Compound & Space group & Method & Calculated band gap [eV] \\
\hline
PbSnBrCl$_3$ & Cmcm & HSE & 3.03 \\